DFT results

HSE06 ΔSCF on r²SCAN+rVV10 geometries gives a Mo atom (in ClMoO2; bonded to 2 O and Cl, and to 2 O of the surface) of reacted MoO2Cl2 (split into ClMoO2 (on Ga and O) and Cl (on Ga)) on bare β-Ga2O3(010) (coverage 0.73 per nm²) (remark: not checked against measurements; the surface is metastable, as it has a lower form; other products may be lower; less sure, as electrons probably drifted into a level that the hole pulls down; less sure for a transition metal in a compound) a Mo 3d5/2 XPS chemical shift vs. Mo bonded to 2 O and 2 Cl in MoO2Cl2 vapor of -1.02 eV.
r²SCAN ΔSCF on r²SCAN+rVV10 geometries predicts that a Mo atom (bonded to 6 F, and to O of the surface) of intact adsorbed MoF6 on ZnO(10-10) (wurtzite), fluorinated, 11.9 F per square nanometre (coverage 0.75 × 10¹⁴ cm⁻²) (remark: not checked against measurements; the surface is metastable, as it has a lower form; partly dissociated, with a bond stretched by over 18%; at best metastable, as a reacted form is lower; a bond of the surface opens; less sure, as electrons probably drifted into a level that the hole pulls down; less sure for a transition metal in a compound) has a Mo 3d5/2 chemical shift referenced to the molybdenum atom bonded to 6 F in the free MoF6 molecule of -2.57 eV and a screening contribution to the Mo 3d5/2 binding energy shift with respect to Mo bound to 6 F atoms in gaseous MoF6 of -1.95 eV.
PBEsol ΔSCF on r²SCAN+rVV10 geometries predicts that a Mo atom (in F6Mo; bonded to 6 F, and to Ge of the surface) of reacted MoF6 (split into F5Mo (on Ge) and F (on Si)) on dimerized (100) face of Si0.5Ge0.5, each dimer carrying OH on its silicon atom and H on its germanium atom, with the OH groups zigzagging from side to side along the row (coverage 0.82 × 10¹⁴ cm⁻²) (remark: not checked against measurements; one random arrangement of the alloy; other products may be lower; less sure, as electrons probably drifted into a level that the hole pulls down; functionals disagree widely; less sure for a transition metal in a compound) has a Mo 3d5/2 chemical shift referenced to the molybdenum atom bonded to 6 F in the free MoF6 molecule of -7.32 eV.
RPBE ΔSCF on r²SCAN+rVV10 geometries gives a Mo atom (bonded to 8 C, and to 4 W of the surface) of intact adsorbed Mo(C6H6)2 on clean (110) surface of tungsten (coverage 0.88 × 10¹⁴ cm⁻²) (remark: not checked against measurements; partly dissociated, with a bond stretched by over 18%; less sure for a transition metal in a compound) a XPS chemical shift of Mo 3d5/2 vs. Mo bonded to 12 C in Mo(C6H6)2(g) (adsorbate-free surface work function added) of 0.02 eV.
all-electron r²SCAN ΔSCF on r²SCAN+rVV10 geometries predicts that a Mo atom (bonded to 2 O and 2 Cl) of gaseous dichlorodioxomolybdenum (MoO2Cl2) (free gas-phase molecule) (remark: its lab check passed, but lacked some of these elements; less sure for a transition metal in a compound) has a Mo 3d5/2 XPS binding-energy shift relative to Mo bonded to 6 C in gas-phase molybdenum hexacarbonyl of 4.74 eV.
r²SCAN ΔSCF on r²SCAN+rVV10 geometries gives a Mo atom (bonded to 5 Cl, and to O of the surface) of intact adsorbed MoCl5 on Ir(111), with a quarter layer of O in fcc hollows (2×2) (coverage 0.98 per nm²) (remark: not checked against measurements; may be in another magnetic state; at best metastable, as a reacted form is lower; a bond of the surface opens; less sure for a transition metal in a compound) a Mo 3d5/2 core-level shift vs. Mo bonded to 6 C in gaseous molybdenum hexacarbonyl (adsorbate-free surface work function added) of 0.27 eV, an initial-state part of the Mo 3d5/2 shift (relative to Mo bonded to 6 C in gaseous hexacarbonylmolybdenum, after adding the adsorbate-free surface's work function) of 3.87 eV and a final-state (screening) part of the Mo 3d5/2 shift (relative to Mo bonded to 6 C in gaseous hexacarbonylmolybdenum, after adding the adsorbate-free surface's work function) of -3.60 eV.
HSE06 ΔSCF on r²SCAN+rVV10 geometries predicts that a Mo atom (in Cl4HMo; bonded to H and 4 Cl) of reacted MoOCl4 (split into Cl4Mo (on H) and O (on Si)) on H–Si(100)(2×1) with one Si–H bond per dimer atom (coverage 0.85 × 10¹⁴ cm⁻²) (remark: not checked against measurements; other products may be lower; less sure, as electrons probably drifted into a level that the hole pulls down; about the mean of a spin-split line; less sure for a transition metal in a compound) has a Mo 3d5/2 core-level binding energy shift ΔEB referenced to Mo coordinated by O and 4 Cl in the free MoOCl4 molecule of -4.88 eV.
r²SCAN ΔSCF on r²SCAN+rVV10 geometries gives a Mo atom (bonded to 6 C) of intact adsorbed Mo(CO)6 on bare AlN(10-10) (coverage 1.08 per nm²) (remark: not checked against measurements; a bond of the surface opens; less sure for a transition metal in a compound) a Mo 3d5/2 XPS binding-energy shift relative to Mo bonded to 6 C in gas-phase molybdenum hexacarbonyl of -2.55 eV, an initial-state part of the Mo 3d5/2 shift (relative to Mo bonded to 6 C in gaseous hexacarbonylmolybdenum) of -1.26 eV and a final-state (screening) part of the Mo 3d5/2 shift (relative to Mo bonded to 6 C in gaseous hexacarbonylmolybdenum) of -1.29 eV.